vacant O site in amorphous In–Ga–Zn oxide (In:Ga:Zn = 5:1:6), 162-atom supercell, sample 3 by DD-PBE0 + transition-state theory with r2SCAN prefactors (remark: a learned potential made the glass; not checked against measurements; the highest saddle's energy is only estimated; corrected for the glass's own relaxation) → log10 of the defect's diffusivity in cm²/s (charge +2, at 100 °C) -22.3, log10 of the defect's diffusivity in cm²/s (charge +2, at 200 °C) -18.2, log10 of the defect's diffusivity in cm²/s (charge +2, at 300 °C) -15.5, log10 of the defect's diffusivity in cm²/s (charge +2, at 400 °C) -13.6
reaction [MoO$_{2}$(OH)$_{2}$(H$_{2}$O)] + C$_{4}$H$_{6}$O$_{5}$ ⇌ [MoO$_{2}$(C$_{4}$H$_{4}$O$_{5}$)(H$_{2}$O)$_{2}$] + H$_{2}$O in aqueous solution, ligand, in any protonation state: L-malate by ωB97M-V/C-PCM//B3LYP-D4 with no outer waters (remark: not checked against measurements, and ωB97M-V/SMD's mean absolute error on binding constants is 8.1 log units) → log10 of the equilibrium constant at 25 °C 1.3
gaseous Hf(OtBu)4, name: tetrakis(tert-butoxo)hafnium by ωB97X-D3(BJ) → zero-point energy 13.721 eV
amorphous InGaZnO4 (cooled at 270 K/ps), Ga atom (bonded to 4 O; 3.48 Å from the defect) at interstitial H (charge +1; as a hydroxyl; nearest metals Ga at 2.3 Å, Zn at 2.5 Å, Zn at 2.7 Å, In at 2.8 Å and In at 3.5 Å) by r²SCAN (remark: such values missed their lab check; a learned potential made the glass; includes a lasting rearrangement of the glass) → quadrupole coupling C_Q of ⁷¹Ga -16.3 MHz, field-gradient asymmetry η 0.52